{"compound": "monoclinic hafnium oxide", "system": "Sn-for-Hf substitution complexed with an interstitial F atom", "method": "HSE", "remark": "Sn_Hf–F_i can rearrange into a lower defect; F_i can rearrange into a lower defect", "E_bind for EF at midgap (> 0 is attractive) [eV]": 0.06, "E_bind for EF at the CBM (> 0 is attractive) [eV]": 0.12}